Formula  System  Functional  Remark  Result
interstitially dissolved carbon at the asymmetric 64° boundary between (8 -9 1 12) and (3 2 -5 -18) facing planes in hcp ruthenium  rank 2 among 106 sites, lowest MLIP energy first, solute density 0.8 nm⁻²  r²SCAN  -  minimum C-Ru distance 2.05 Å; Bader charge qB of the C impurity -0.78 e; V_Voronoi(C solute) 10.5 Å3
C at the Σ75 (3 -4 0)/(2 -11 10) 52.2° asymmetric GB in CsCl-type RuAl  lowest-energy structure located, 4.5 solutes per nm²  r²SCAN  the solute changed the boundary's structure; a lower structure may exist  minimum C-Ru distance 1.93 Å; mean volume of the Voronoi polyhedra centred on solute carbon atoms 9.3 Å3